Computed values

formula & symmetry & system & functional & remark & result \\
\hline
ordered Mg0.5Zn0.5F2 & Cmmm & strained +1.5% in shear between [010] and [001] & GGA-PBE & - & static dielectric constant ε0 6.6 \\
Co2Ga2Hf & I4/mmm & - & MACE-MPA-0 (machine-learned potential) & - & C44 56.78 GPa; Poisson's ratio (Voigt–Reuss–Hill average) 0.382 \\
Ga3N8V3 & P-6 & (0001) in-plane biaxial strain of -2% & GGA-PBEsol & - & strain perpendicular to the (0001) plane 1.572 % \\
ordered W0.5Mo0.5N & P6_3/mmc & - & DFT-LDA & - & N(E) within ~0.2 eV of EF 0.361 states/eV per atom \\
CdPbS2 & P3m1 & at 4.5 gigapascals & GGA-PBE & - & ΔV/V -9.265 % \\
AlGa3P2Sb2 & Cm & - & WC & doubtful: it includes the strain energy of another functional's geometry & formation energy from the elements 0.00 eV per atom \\
Te2Zr & P-3m1 & - & GGA-PBEsol & - & N(E) within ~0.2 eV of EF 0.342 states/eV per atom; average vF 5.369 10⁵ m/s \\
Al2AsBN4 & Pm & - & WC & - & directionally averaged hole effective mass (harmonic mean) 1.348 mₑ \\
ordered TlCl0.5I0.5 & Amm2 & - & optB88-vdW & - & computed smallest direct gap 1.575 eV \\
SiGeN2F2 & Cmmm & - & PBE+D3(BJ) & doubtful & shortest N–neighbor distance in the first coordination shell 1.798 Å \\
MoPtSe2Te2 & - & ultrathin sheet & r²SCAN & doubtful: a missing or small moment may come from starting with too little spin, or none & mean nearest-neighbour distance 2.558 Å; thickness d from the bottommost to the topmost atom 3.464 Å; unit-cell parameter a 3.599 Å; cell length b 6.300 Å; mean distance between the molybdenum site and the 8 closest atoms 2.747 Å \\
NaO6Te2 & Fd-3m & - & GGA-PBE & - & computed bandgap 0.00 eV \\